Simulation summary

otherwise clean 2×1-reconstructed Si(001) under an in-plane strain of −3.0%, reaction SiH2Cl* → SiH2* + Cl* (decomposition of an adsorbed fragment; the group's Cl moves to a surface Si atom that is three or more bonds from its site, and its Si atom bonds to a surface Si atom that is two bonds from its site) at the two atoms of one dimer (Si-SiH2Cl and Si-Cl), surface cell area 2.22 nm² by RPBE//r2SCAN+rVV10 (remark: r2SCAN+rVV10 missed its lab check on barriers; a state with two lone dangling bonds may have a lower, spin-polarized form) => reaction barrier 0.70 eV, Ea,rev 0.89 eV
Al(CH3CH(CH2)CH3)2 adsorbed on Al/Ni-terminated NiAl(110) by RPBE//rev-vdW-DF2 (remark: the same calculation in rev-vdW-DF2 missed its lab check) => formation energy relative to Al(s), CH₄(g) and H₂(g) 6.09 eV
Mo(NMe2)4 adsorbed on bare Ru(0001), adsorbed as the whole molecule, 0.99 per square nanometre by vdW-DF2 => shortest Mo-Ru bond length between adsorbate and surface 2.67 angstrom
a-Al₂O₃ (7.2 OH/nm²), reaction [C2H5O]* + Hf(NMe2)4 → NMe2* + [C2H5O]Hf(NMe2)3 (Hf(NMe2)4 = tetrakis(dimethylamido)hafnium) at a full inhibitor layer of ethanol (bound by EtOH + OH* → C2H5O* + H2O; 5.4 per nm²), less one molecule per cell,, cell footprint 1.11 nm², gas pressure set to 10 Pa by transition-state theory on optB88-vdW//r2SCAN+rVV10 (remark: not checked against measurements; from a constrained structure, not a true saddle; one patch of a glass that a learned potential made; the separated products may be too high; the slab has a lower form; with estimated vibrations) => base-10 logarithm of the per-site net rate in s⁻¹ at 150 °C, assuming no competing reactions -7.3, base-10 logarithm of the per-site net rate in s⁻¹ at 250 °C, assuming no competing reactions -7.0, base-10 logarithm of the per-site net rate in s⁻¹ at 350 °C, assuming no competing reactions -6.7
non-crystalline InGaZnO₄, O atom (bonded to 1 In, 2 Ga and 1 Zn; 2.47 Å from the defect) at an O vacancy holding one H (charge -1; as H on metal; the missing O was bonded to 1 In, 1 Ga and 1 Zn; nearest metals In at 1.5 Å, Ga at 1.6 Å, Ga at 2.6 Å, Ga at 3.5 Å and Ga at 3.6 Å) by DFT-r2SCAN (remark: not checked against measurements; a learned potential made the glass; the structure isn't a minimum in HSE06; metals trap two of the electrons, and in HSE06 such forms are almost never as stable as charge +1; without the cell's charged background, about 0.2 eV higher per unit of positive charge; with the core hole its sign may differ) => initial-state ΔBE(O 1s) vs. the O mean in the defect-free film -0.17 eV, initial-state O 1s core-level binding energy shift relative to the same atom in the defect-free structure 0.04 eV
gas-phase reaction Mg(acnac)2 → Mg(acnac) + acnac, acnac: 4-methylamino-3-penten-2-onato by ωB97M(2)//PBE0-D3(BJ) (remark: not checked against measurements) => bond dissociation enthalpy, ΔH_298 485.8 kJ mol⁻¹
monoclinic HfO₂ (space group P2₁/c), Al atom occupying a Hf lattice site adjacent to an O vacancy, charge +2, spin 1/2, on the O site with 3 Hf at a mean 2.08 Å, about C1 symmetry, nucleus: Hf with 7 O at 2.03 to 2.26 Å, 4.32 Å from the atom with the most spin by PBEsol on HSE06 geometries (remark: the isotropic part lacks core polarization) => A_iso(¹⁷⁷Hf) 5.57 MHz, ¹⁷⁷Hf dipolar HFC A_dip (A∥ = A_iso + 2A_dip) 2.23 MHz
La–Al co-doped polar o-phase Hf₀.₅Zr₀.₅O₂ (Pca2_1) with La on 3.12% and Al on 3.12% of cation sites, compensated by vacancies on 1.56% of O sites, zero stress, one Hf₁₅Zr₁₅LaAlO₆₃ special quasirandom structure (SQS) by HSE06 on r2SCAN+rVV10 geometries (remark: not checked against measurements) => calculated band gap Eg (counting any defect levels) 5.07 eV
cubic Al₃Sc (space group Pm3̄m), unsupported 1.89-nm-thick nanosheet with (111) faces, made, 8 atomic planes, ordered array of 3.5 F adatoms per nm² on the upper surface, at 300 K, current flow in the [101̄] direction by RPBE on rescaled r2SCAN geometries (remark: not checked against measurements) => ballistic-limit G/W 8.15 G₀/nm, ballistic conductance per unit area 0.330 ×10¹⁵ S/m², (G_bal/A)/(G_bal/A)_bulk 0.588, relative conductivity σ/σ_bulk (constant-τ approximation, same τ for both) 0.305, ballistic conductance ratio G/G_clean (same crystallographic direction) 0.872
reaction Ta(NH2)Cp(CO)* → TaCp(CO)* + NH2* on N-terminated ε-TaN(10-11) by optB88-vdW//rev-vdW-DF2 (remark: the same calculation in rev-vdW-DF2 missed its lab check) => activation barrier relative to the adsorbed reactant 0.76 eV
α-quartz SiO2(0001) with 9.7 geminal silanols per nm², etch step (*O)2SiF2 + Cl2(g) → (*O)SiClF2 + *OCl (Cl2 breaking the Si-O back bond), 1.44 nm² cell by transition-state theory on HSE06-D3(BJ)//r2SCAN+rVV10 with a CCSD(T) cluster correction (remark: r2SCAN+rVV10 missed its lab check on barriers; a lower path may exist) => log10 of the reaction rate per free site in s⁻¹ from the gas phase at 1 Torr and 25 °C -51.1, log10 of the reaction rate per free site in s⁻¹ from the gas phase at 1 Torr and 250 °C -28.4, log10 of the reaction rate per free site in s⁻¹ from the gas phase at 1 Torr and 600 °C -16.2, log10 k (k in s⁻¹, reaction from the adsorbed state, 25 °C) -46.2, log10 k (k in s⁻¹, reaction from the adsorbed state, 250 °C) -21.6, log10 k (k in s⁻¹, reaction from the adsorbed state, 600 °C) -8.4
Si₀.₅Ge₀.₅(100)-(2×1), with one Cl on each dimer atom, after replacing 1.6 Cl per nm² by F, reaction Cl(surface) + HF(g) → F(surface) + HCl(g), surface unit cell of 1.23 nm² by rev-vdW-DF2//r2SCAN+rVV10 (remark: r2SCAN+rVV10 missed its lab check on metals; one random arrangement of the alloy) => coverage-averaged reaction energy, 0 → this coverage -0.13 eV, mean ΔE_rxn from 0.8 nm⁻² up to this coverage -0.12 eV
rupture of the Si–N linkage upon H₂F₃⁻ attack on Si(NHSiH₃)₂F–NHSiH₃ (a molecular model of silicon nitride) in aqueous media, 3 additional explicit water molecules, 1 M etchant, associative mechanism by ωB97M-V/C-PCM//B3LYP-D4 (remark: this method missed its lab check) => Gibbs free energy change from the isolated reactants to transition state 3 (silicon–nitrogen bond scission) at 25 °C 20.1 kJ mol⁻¹, ΔG of the product complex vs. separated reactants (25 °C) -39.0 kJ mol⁻¹
wurtzite ZnO containing 8.33 at.% calcium relative to total cations, (0001) film, -3% biaxial strain, one Zn₄₄Ca₄O₄₈ SQS by DFT (LDA) (remark: not checked against measurements) => kt² 4.3 %
substitutional P on one Si site 0.4 Å below the Si-terminated ZrSi₂(021) surface, axes c < a < b by RPBE on rescaled rev-vdW-DF2 geometries (remark: the same calculation in rev-vdW-DF2 missed its lab check on pure metals) => ΔE_sub (P from PH₃(g) − 3/2 H₂(g), Si to Si(s)) -0.89 eV, segregation energy E_seg with respect to the same type of site at a depth of 5.3 Å (negative if this site is favoured) -0.79 eV
amorphous In-Ga-Zn-O (In:Ga:Zn = 1:1:4), O atom (neighbours Ga at 1.85 Å (which has 4 O), Zn at 1.96 Å (3 O), Zn at 1.99 Å (3 O), Zn at 1.99 Å (4 O); 2.73 Å from the defect) at an O vacancy holding one H (charge +1; as H on metal; the missing O was bonded to 1 Ga and 3 Zn; nearest metals Ga at 1.7 Å, Zn at 1.9 Å, Zn at 2.5 Å, Zn at 2.6 Å and Zn at 3.2 Å) by DFT-r2SCAN (remark: such values missed their lab check; a learned potential made the glass; includes a lasting rearrangement of the glass) => NQCC C_Q for ¹⁷O -2.09 MHz, quadrupolar asymmetry parameter ηQ 0.42
amorphous In-Ga-Zn-O (In:Ga:Zn = 5:1:3), O atom (bonded to 2 In and 2 Zn; 3.56 Å from the defect) at an O vacancy holding two H (charge +2; as one H on metal and a hydroxyl; the missing O was bonded to 2 In and 1 Zn; nearest metals In at 2.0 Å, In at 2.1 Å, Zn at 2.3 Å, In at 3.2 Å and Zn at 3.3 Å) by DFT-r2SCAN (remark: such values missed their lab check; a learned potential made the glass) => NQCC C_Q for ¹⁷O -2.40 MHz, quadrupolar asymmetry parameter ηQ 0.65
cubic Ta (space group Im3̄m), exchange of a solute Cr atom with a neighboring Ta vacancy, jump vector (0.5, 0.5, 0.5) in fractional coordinates, jump length 2.86 Å by DFT-PBEsol (remark: not checked against measurements) => migration energy Em 0.82 eV
disordered RuO2 layer on Ru(0001), with 3.8 OH per nm² (a model of ruthenium's native oxide), reaction [C6H6N]* + HfCl4 → Cl* + [C6H6N]HfCl3 at a full inhibitor layer of aniline (bound by aniline + OH* → C6H6N* + H2O; 3.8 per nm²), 1.57 nm² cell, gas at 10 Pa by transition-state theory on optB88-vdW//r2SCAN+rVV10 (remark: not checked against measurements; from a constrained structure, not a true saddle; its electronic state is in doubt; one patch of a glass that a learned potential made; the products lie above the transition state; with estimated vibrations) => Arrhenius activation energy of the reaction from the adsorbed state at 250 °C 0.98 eV, log k (base 10, k in s⁻¹) for the surface reaction from the adsorbed state at 250 °C 3.7, log10 of the reactive sticking probability at 250 °C -10.3
Mn replacing Al at the coincidence interface of NiAl(110) with O-terminated α-quartz SiO₂(0001), solute substitution for Al at a distance of 1.2 Å from the interface plane, one solute per 1.74 nm², 15:8 surface-cell coincidence, 30° rotation, strain on SiO₂ 2.9% and 0.8% by DFT-r2SCAN (remark: not checked against measurements; an idealized interface, with no sites tried inside the SiO2; the partner has distorted) => segregation energy from substitutional solution in the NiAl bulk (negative when the solute is bound) -0.18 eV
RuSi (space group Pm-3m), interstitial O, most stable site, O taken from O2 gas by PBEsol on rescaled r2SCAN geometries (remark: not checked against measurements) => dissolution energy neglecting zero-point vibrations 1.61 eV, dissolution energy with r2SCAN zero-point correction 1.66 eV
indium zinc oxide (amorphous, 1 In per 2 Zn), Zn atom (bonded to 4 O at 1.89 to 2.04 Å), undefected host, quenched structure no. 2 by DFT-r2SCAN (remark: such values missed their lab check; a learned potential made the glass) => QCC C_Q for Zn-67 -17.4 MHz, quadrupolar asymmetry parameter ηQ 0.81
isolated neutral Co–Ba atom pair, most stable electronic state found within the spin-unrestricted approach by scalar-relativistic Hartree-Fock (remark: unlike r2SCAN's) => net number of unpaired spins at a separation of 0.45 Å 3, net number of unpaired spins at a separation of 2 Å 3
amorphous In-Ga-Zn-O (In:Ga:Zn = 1:2:1), O atom (bonded to 2 Ga and 1 Zn; 3.67 Å from the defect) at interstitial H (charge +1; as a hydroxyl; nearest metals Ga at 2.5 Å, Ga at 2.5 Å, In at 2.6 Å, Ga at 2.9 Å and Ga at 3.3 Å) by LAK on r2SCAN geometries (remark: such values missed their lab check; a learned potential made the glass) => NQCC C_Q for ¹⁷O 4.54 MHz